DFT results

With MS2, we obtain for a sheet of SnPtS4 (C2/m) (2 layers) a calculated smallest direct gap of 1.600 eV.
Calculations on Cd2In3GaS8 (C2) with DFT-LDA yield an electron effective mass of 0.18 m_e.
With PBE+D3(BJ), we obtain for a neutral S vacancy (V_S) (site 1 of 3) in monoclinic W4Se5S3 (#8) (relative to the pure elements, supercell of 24 atoms) a formation energy of 3.64 eV.
With DFT (r2SCAN), we obtain for the (001) facet of MgSiO3 perovskite (9.5 Å slab) an ionization potential of 7.00 eV.
Calculations on a neutral Sc interstitial in Sc2SeTe2 (P-6m2) (35-atom cell, from the pure elements) with DFT (PBE) yield a formation energy of -0.82 eV.
With DFT (PBE), we obtain for the (010) facet of orthorhombic Ti2NbN3 (#71) (8.6 Å slab) a work function of 2.84 eV.
Calculations on a two-dimensional structure of hexagonal InTe (#194) (thickness 1 layer) with HSE06@PBE yield an electron affinity of 3.58 eV.
With revPBE+D3(BJ), we obtain for the (11-20) facet of rhombohedral NaBiS2 (#166) (12.2 Å slab) an ionization potential of 4.68 eV.
With MS2, we obtain for tetragonal Sr2NbTiO6 (#123) a density of states within about 0.4 eV of the Fermi level of 0.194 states/eV per atom.
Calculations on bcc Ta with DFT (PBEsol) yield a lattice constant a of 3.284 Å, a density of 16.97 g/cm³, a mean distance to the nearest neighbour of 2.844 Å and a mean distance from Ta to its 8 nearest neighbours of 2.844 Å. When Ta (Im-3m) is measured, a = 3.3 Å (cubic) and the density is 16600 kg/m³, or 16.6 g/cm³ (at STP).
Calculations on the (001) facet of C11b WSi2 (15.6 Å slab) with DFT (r2SCAN) yield a density of states within about 0.2 eV of the Fermi level of 0.256 states/eV per atom.
Calculations on MoWO6 (P4mm) with DFT (PBE) yield a formation energy of -2.06 eV/atom.
With DFT-LDA, we obtain for a two-dimensional structure of trigonal SnSSe (#156) (3L) (remark: doubtful) an ionization potential of 6.04 eV.
With DFT (PBE), we obtain for the (11-20) facet of trigonal TaNbC (#156) (7.8 Å slab) a work function of 3.50 eV.
Calculations on monoclinic BaSeS3 (#11) with DFT (PBEsol) (remark: doubtful) yield a static dielectric constant of 13.8.
With DFT (r2SCAN), we obtain for orthorhombic Cs2Pd3S4 (#69) (remark: doubtful: it includes the strain energy of another functional's geometry) a formation energy of -0.90 eV/atom.
With PBE+D4, we obtain for a two-dimensional structure of InGaSeS (remark: doubtful) an electron affinity of 4.36 eV.
With DFT (PBEsol), we obtain for hexagonal WPdGe (#189) a density of states within about 0.4 eV of the Fermi level of 0.670 states/eV per atom.
With HSE06@PBE, we obtain for tetragonal SiGe2N4 (#122) a calculated band gap of 3.79 eV.
Calculations on the (110) surface of TiTaSi4 (C2/m) (6.9 Å film) with WC yield a calculated band gap of 0.00 eV.
Calculations on the (11-20) facet of trigonal InAl3N4 (#156) (4.8 Å slab) with PET-OMat-S (machine-learned potential) yield a surface energy of 1.77 J/m2.
With DFT (PBE), we obtain for O replacing N (O_N) (next to 2 Hf and 4 Ti) in tetragonal HfTiN2 (#123) (1/16 substitution) a density of states within about 0.4 eV of the Fermi level of 0.386 states/eV per atom.
With DFT (PBE), we obtain for the (11-20) facet of hcp Hf (4.8 Å slab) a mean distance to the nearest neighbour of 2.985 Å, a distance between the film's outermost nuclei of 2.973 Å and a shortest distance between two atoms of 2.973 Å.
Calculations on the (10-10) facet of 4H-ZnSe (#186) (10.3 Å slab) with DFT (PBEsol) yield an electron affinity of 4.15 eV. When ZnSe (F-43m) is measured, the electron affinity is 4.06 eV.
Calculations on the (100) facet of tetragonal LaOCl (6.1 Å slab) with DFT (PBEsol) yield an electron affinity of 1.48 eV.
With SevenNet-l3i5 (machine-learned potential), we obtain for the (100) facet of tetragonal LaFeSi (#129) (6.1 Å slab) a surface energy of 1.04 J/m2.
Calculations on the (001) surface of orthorhombic MnP (Pnma) (11.7 Å film) with DFT-LDA yield a density of states within about 0.2 eV of the Fermi level of 0.602 states/eV per atom, a spin polarisation near the Fermi level of -37.04 % and a largest spin moment on one atom of 2.622 μB.
With RPBE, we obtain for the (100) facet of monoclinic WMoSi4 (#12) (15.6 Å slab) a work function of 4.40 eV.
With DFT (PBE), we obtain for a sheet of CrPtSe4 a work function of 5.52 eV.
Calculations on Pb substituting for Sc (next to 2 Se and 4 Te) in Ge2Sc2SeTe4 (Cm) (1 in 8) with DFT (r2SCAN) yield a calculated widest gap near the Fermi level of 0.757 eV and a calculated gap between filled and empty levels of 0.000 eV.
With optB88-vdW, we obtain for a two-dimensional structure of monoclinic WReSe4 (#8) (2L) a work function of 4.26 eV.
Calculations on the (001) surface of TiTa2Si6 (C222) (6.6 Å film) with vdW-DF2 (remark: doubtful: it includes the strain energy of another functional's geometry) yield a surface energy of 1.93 J/m2.